compound & case & functional & remark & result \\
\hline
initially bare Si(100), with buckled dimers (p(2×2)), then modified (added Cl: 13.5 per nm²) & recoil ejection of SiCl3 from the surface, kick along the outward normal to the group SiCl3 as a whole, which has 1 Si-Si bond to the surface and whose Si lies 1.88 Å below the highest atom, 1.18 nm² cell at 0 K, one trajectory after a recoil of 3.445 eV, the departing fragment being the kicked atoms with any ligands that hung on them, less any that have broken away & r2SCAN molecular dynamics & may be off, as the trajectory didn't conserve energy well & rise of the departing fragment (at 23.68 fs) 0.51 Å; rise of the departing fragment (at 51.5 fs) 1.04 Å; rise of the departing fragment (at 83.3 fs) 1.53 Å; rise of the departing fragment (at 131 fs) 2.02 Å; rise of the departing fragment (at 270.11 fs) 2.50 Å; rise of the departing fragment (at 373.45 fs) 3.01 Å \\
initially bare Cu(111), then modified (added H: 1.5 per nm²) & recoil ejection of Cu from the surface, kick along the outward normal to the Cu atom, which has 9 Cu-Cu and 1 Cu-H bonds to the surface and lies 0.96 Å below the highest atom, 0.66 nm² cell at 0 K, one trajectory after a recoil of 4.851 eV, the departing fragment being the kicked atoms with any ligands that hung on them, less any that have broken away & r2SCAN molecular dynamics & - & rise of the departing fragment (at 13.99 fs) 0.53 Å; rise of the departing fragment (at 27.19 fs) 1.00 Å; rise of the departing fragment (at 42.59 fs) 1.51 Å; rise of the departing fragment (at 60.19 fs) 2.02 Å; rise of the departing fragment (at 82.19 fs) 2.54 Å; rise of the departing fragment (at 108.59 fs) 3.01 Å \\
Si$_{0.5}$Ge$_{0.5}$(100) terminated with OH on the Si and H on the Ge of every mixed Si–Ge dimer, in an alternating arrangement along the row & recoil ejection of GeH from the surface, kick along the outward normal to the group GeH as a whole, which has 1 Ge-Ge and 2 Ge-Si bonds to the surface and whose Ge lies 2.12 Å below the highest atom, 1.22 nm² cell at 0 K, one trajectory after a recoil of 8.166 eV, the departing fragment being the kicked atoms with any ligands that hung on them, less any that have broken away & r2SCAN molecular dynamics & - & rise of the departing fragment (at 144.74 fs) 3.51 Å; rise of the departing fragment (at 182.16 fs) 4.02 Å \\